First-principles data

* Ag2SeO4 in Fddd, #70, N_O: the study of a defect (r2SCAN+rVV10, against HSE06's band edges) formation energy of the defect with the Fermi level at mid-gap, under growth conditions that favour it 3.52 eV
* Ga2Se5 in C2/m, #12, H_i: the study of a defect (r2SCAN+rVV10, against HSE06's band edges) formation energy of the defect with the Fermi level at mid-gap, under growth conditions that favour it 1.15 eV
* InS in I4/mmm, interstitial Li: the study of a defect (r2SCAN, against HSE06's band edges) formation energy of the defect with the Fermi level at mid-gap, under growth conditions that favour it 1.12 eV, energy to form the interstitial from its elemental reservoir at a mid-gap Fermi level -0.98 eV
* HfSe2 in P-3m1, #164, H_i: the study of a defect (r2SCAN+rVV10, against HSE06's band edges) formation energy of the defect with the Fermi level at mid-gap, under growth conditions that favour it 1.46 eV
* MgTa2N3 in P63/mcm, interstitial N: the study of a defect (r2SCAN, against HSE06's band edges) formation energy of the defect with the Fermi level at mid-gap, under growth conditions that favour it 4.75 eV, energy to form the interstitial from its elemental reservoir at a mid-gap Fermi level 3.72 eV
* ZnBeGe2N4 in I-4, Cr on Ge's site: the study of a defect (r2SCAN, against HSE06's band edges) formation energy of the defect with the Fermi level at mid-gap, under growth conditions that favour it 0.95 eV
* CaLaAl3O7 in P2_1, #4, Cl_i: the study of a defect (r2SCAN, against HSE06's band edges) formation energy of the defect with the Fermi level at mid-gap, under growth conditions that favour it 2.44 eV, Cl_i formation energy (EF at midgap, elemental Cl reference) 0.73 eV
* zinc blende MgSe in F-43m, #216, Cl_Se: the study of a defect (r2SCAN+rVV10, against HSE06's band edges) formation energy of the defect with the Fermi level at mid-gap, under growth conditions that favour it -0.08 eV
* ordered Sn0.2Ge0.8Te0.8Se0.2 in R3m, #160, Li_Sn: the study of a defect (r2SCAN, against HSE06's band edges) formation energy of the defect with the Fermi level at mid-gap, under growth conditions that favour it -0.19 eV
* Bi2(SeO3)3 in P21/c, Al on Se's site: the study of a defect (r2SCAN, against HSE06's band edges) formation energy of the defect with the Fermi level at mid-gap, under growth conditions that favour it 1.93 eV
* K2NiF4-type Ba2ZrO4, Ca_Zr: the study of a defect (r2SCAN, against HSE06's band edges, with one trapped carrier's self-interaction removed) formation energy of the defect with the Fermi level at mid-gap, under growth conditions that favour it -0.23 eV
* Li5TaO5 in C2/m, Zr on Ta's site: the study of a defect (r2SCAN, against HSE06's band edges, with one trapped carrier's self-interaction removed) formation energy of the defect with the Fermi level at mid-gap, under growth conditions that favour it -0.15 eV
* Bi2O2S in Pnnm, #58, P_Bi: the study of a defect (r2SCAN, against HSE06's band edges) formation energy of the defect with the Fermi level at mid-gap, under growth conditions that favour it 1.55 eV
* Sr2Al2O5 in Ima2, #46, O_i: the study of a defect (r2SCAN, against HSE06's band edges, with one trapped carrier's self-interaction removed) formation energy of the defect with the Fermi level at mid-gap, under growth conditions that favour it -1.21 eV, energy to form the interstitial from its elemental reservoir at a mid-gap Fermi level -2.31 eV
* CdInPSe in R3m, #160, Na_Cd: the study of a defect (r2SCAN+rVV10, against HSE06's band edges, with one trapped carrier's self-interaction removed) formation energy of the defect with the Fermi level at mid-gap, under growth conditions that favour it 1.25 eV
* Hg3ZnS4 in P-43m, interstitial S: the study of a defect (r2SCAN+rVV10, against HSE06's band edges) formation energy of the defect with the Fermi level at mid-gap, under growth conditions that favour it 1.36 eV, energy to form the interstitial from its elemental reservoir at a mid-gap Fermi level 1.36 eV
* HgIn4As4Se in R3m, #160, Mg_i: the study of a defect (r2SCAN+rVV10, against HSE06's band edges) formation energy of the defect with the Fermi level at mid-gap, under growth conditions that favour it 0.75 eV, energy to form the interstitial from its elemental reservoir at a mid-gap Fermi level -1.59 eV
* Ba2ErBiO6 in C2/m, #12, Cd_Er: the study of a defect (r2SCAN, against HSE06's band edges) formation energy of the defect with the Fermi level at mid-gap, under growth conditions that favour it 0.26 eV
* LaYO2(O2) in Cm, #8, Ca_Y: the study of a defect (r2SCAN, against HSE06's band edges, with one trapped carrier's self-interaction removed) formation energy of the defect with the Fermi level at mid-gap, under growth conditions that favour it -1.02 eV
* CuGaTeSe in I2_12_12_1, #24, Ti_Ga: the study of a defect (r2SCAN+rVV10, against HSE06's band edges) formation energy of the defect with the Fermi level at mid-gap, under growth conditions that favour it 1.22 eV
* coesite (SiO2) in C2/c, #15, Mg_i: the study of a defect (r2SCAN, against HSE06's band edges) formation energy of the defect with the Fermi level at mid-gap, under growth conditions that favour it 2.21 eV, energy to form the interstitial from its elemental reservoir at a mid-gap Fermi level 0.40 eV
* MgBeSi2P4 in I-4, #82, Sn_P: the study of a defect (r2SCAN, against HSE06's band edges) formation energy of the defect with the Fermi level at mid-gap, under growth conditions that favour it 2.01 eV, defect formation energy E_f (most stable site, EF at mid-gap, growth conditions favoring the defect) 2.01 eV
* Zn3BeSe4 in P-43m, W on Zn's site: the study of a defect (r2SCAN, against HSE06's band edges) formation energy of the defect with the Fermi level at mid-gap, under growth conditions that favour it 3.79 eV
* m-HfO2, C_i: the study of a defect (r2SCAN, against HSE06's band edges) formation energy of the defect with the Fermi level at mid-gap, under growth conditions that favour it 4.90 eV, energy to form the interstitial from its elemental reservoir at a mid-gap Fermi level 4.90 eV